Computed values

crystal & symmetry & functional & lightness in the CIE L*a*b* color space & CIELAB a* (+ red, − green) & colour coordinate b* & C* value in CIELAB color space \\
\hline
Pt4GeSi3 & #6 & DFT-r2SCAN & 72 & 1 & -4 & 4 \\